Task: estimate the DFT (r2SCAN) result for zinc monoxide (P3m1).
Answer: effective hole mass parallel to the ab plane 1.7 mₑ and effective hole mass along the crystallographic c axis 3.6 mₑ
When ZnO (wurtzite, P63mc) is measured, the hole mass is 0.59 m_e (in the basal plane, A valence band) and the hole mass is 0.59 m_e (along c, A valence band).

Task: estimate the r2SCAN+U+rVV10 result for CrI3 (R-3).
Answer: effective hole mass parallel to the ab plane 1.2 mₑ and effective hole mass along the crystallographic c axis 3.0 mₑ

Task: estimate the r2SCAN+rVV10 result for Hg3Nb2(SO4)F10 (Fdd2).
Answer: hole effective mass along [010] 1.5 mₑ, hole effective mass along [100] 2.0 mₑ and effective hole mass along the crystallographic c axis 8.5 mₑ

Task: estimate the r2SCAN+rVV10 result for RaMg2Sb2 (P-3m1).
Answer: effective hole mass parallel to the ab plane 0.44 mₑ and effective hole mass along the crystallographic c axis 0.79 mₑ

Q: What does r2SCAN+rVV10 give for SrLaCuTe3 (Cmcm)?
A: The effective hole mass along the crystallographic c axis is 0.78 mₑ, the hole effective mass along [100] is 0.99 mₑ and the hole effective mass along [010] is 1.3 mₑ.

Task: estimate the DFT (r2SCAN) result for RaBPO5 (P3_221).
Answer: effective hole mass parallel to the ab plane 5.6 mₑ and effective hole mass along the crystallographic c axis 1.4 mₑ

Q: What does DFT (r2SCAN) give for Na2MgHfS4 (P2/m)?
A: The hole effective mass along [010] is 0.67 mₑ, the hole effective mass along [100] is 1.1 mₑ and the out-of-plane hole effective mass (⊥ ab) is 6.6 mₑ.

Task: estimate the r2SCAN+rVV10 result for NaCaGeBr5 (C2/c).
Answer: hole eff. mass (9° from bc-plane normal) 0.46 mₑ, valence-band hole effective mass at an angle of 9° to c 3.6 mₑ and hole effective mass along [010] 9.5 mₑ

Task: estimate the r2SCAN+rVV10 result for Sn2O3 (C2/m).
Answer: hole effective mass along [010] 0.55 mₑ, valence-band hole effective mass at an angle of 3° to c 1.0 mₑ and hole eff. mass (3° from bc-plane normal) 9.1 mₑ

Task: estimate the DFT (r2SCAN) result for TlTaWO6 (Ima2).
Answer: hole effective mass along [100] 4.1 mₑ, hole effective mass along [010] 5.3 mₑ and effective hole mass along the crystallographic c axis 13 mₑ

Q: What does DFT (r2SCAN) give for davidlloydite (Zn3(AsO4)2·4H2O)?
A: The hole effective mass at 5° from the normal to the ab plane is 2.8 mₑ, the m* of holes at 11° from the a-axis is 13 mₑ and the hole effective mass mh* at 10° from the b* axis is 21 mₑ.

Q: What does r2SCAN+rVV10 give for InGa2NpCl6 (R3)?
A: The effective hole mass along the crystallographic c axis is 11 mₑ.

Q: What does r2SCAN+rVV10 give for Sr3InP3 (Pnma)?
A: The hole effective mass along [010] is 0.29 mₑ, the effective hole mass along the crystallographic c axis is 1.3 mₑ and the hole effective mass along [100] is 1.8 mₑ.

Q: What does r2SCAN+rVV10 give for Rb3Ho2ErTe6 (C2/m)?
A: The hole effective mass along [010] is 0.37 mₑ, the hole effective mass along [100] is 0.37 mₑ and the out-of-plane hole effective mass (⊥ ab) is 2.6 mₑ.

Task: estimate the r2SCAN+rVV10 result for NaSr2Cd2Sb3 (Pnma).
Answer: hole effective mass along [010] 0.15 mₑ, hole effective mass along [100] 0.84 mₑ and effective hole mass along the crystallographic c axis 1.4 mₑ

Task: estimate the DFT (r2SCAN) result for Li9Mg3(PO4)4F3 (P6_3).
Answer: effective hole mass along the crystallographic c axis 3.3 mₑ

Q: What does r2SCAN+U give for columbite-type nickel(II) metavanadate?
A: The effective hole mass along the crystallographic c axis is 2.3 mₑ, the hole effective mass along [100] is 3.4 mₑ and the hole effective mass along [010] is 3.8 mₑ.

Task: estimate the r2SCAN+U result for AlCrF6 (P-31c).
Answer: effective hole mass parallel to the ab plane 30 mₑ

Task: estimate the r2SCAN+U+rVV10 result for FeAuBrCl3 (P1).
Answer: mh* (9° from b) 2.1 mₑ, hole eff. mass (12° from bc-plane normal) 3.0 mₑ and effective hole mass 24° away from the [10−1] direction 3.8 mₑ

Q: What does DFT (r2SCAN) give for K2TlRh3F12 (R-3m)?
A: The effective hole mass parallel to the ab plane is 17 mₑ and the effective hole mass along the crystallographic c axis is 4.1 mₑ.

Q: What does r2SCAN+U give for Al2CrO5 (C2/c)?
A: The hole effective mass along [010] is 2.0 mₑ, the valence-band hole effective mass at an angle of 6° to c is 3.3 mₑ and the hole eff. mass (6° from bc-plane normal) is 18 mₑ.

Q: What does DFT (r2SCAN) give for CaCdSnF6 (P312)?
A: The effective hole mass parallel to the ab plane is 1.6 mₑ and the effective hole mass along the crystallographic c axis is 2.2 mₑ.

Task: estimate the DFT (r2SCAN) result for PdSc3O6 (R-3).
Answer: effective hole mass parallel to the ab plane 18 mₑ and effective hole mass along the crystallographic c axis 46 mₑ

Task: estimate the DFT (r2SCAN) result for smithsonite (ZnCO3) (R-3c).
Answer: effective hole mass parallel to the ab plane 1.5 mₑ and effective hole mass along the crystallographic c axis 3.6 mₑ

Q: What does DFT (r2SCAN) give for Cs2Li2CeO4 (C2/m)?
A: The effective hole mass mh along the reciprocal axis a* is 2.2 mₑ, the hole effective mass along [010] is 8.0 mₑ and the effective hole mass along the crystallographic c axis is 8.8 mₑ.

Q: What does r2SCAN+rVV10 give for PaOTeBr (R3m)?
A: The effective hole mass parallel to the ab plane is 1.0 mₑ and the effective hole mass along the crystallographic c axis is 6.6 mₑ.

Q: What does r2SCAN+rVV10 give for C12H9BrClN3O3 (Cc)?
A: The hole eff. mass (6° from bc-plane normal) is 7.6 mₑ, the hole effective mass along [010] is 12 mₑ and the valence-band hole effective mass at an angle of 6° to c is 17 mₑ.

Task: estimate the DFT (r2SCAN) result for Ca2YSbO6 (R-3).
Answer: effective hole mass parallel to the ab plane 2.3 mₑ and effective hole mass along the crystallographic c axis 3.0 mₑ

Task: estimate the r2SCAN+U result for ZnCrAs2O7 (P2_1/c).
Answer: hole effective mass at 19° from the normal to the ab plane 7.4 mₑ

Task: estimate the r2SCAN+U result for MnFe(PO4)2 (Pmn21).
Answer: hole effective mass along [100] 0.59 mₑ

Q: What does r2SCAN+rVV10 give for C9H10BrNO (Cc)?
A: The m* of holes at 3° from the a-axis is 2.5 mₑ, the hole effective mass at 3° from the normal to the ab plane is 22 mₑ and the hole effective mass along [010] is 44 mₑ.

Task: estimate the r2SCAN+rVV10 result for RbPu2Cl7 (Cmmm).
Answer: hole effective mass along [010] 39 mₑ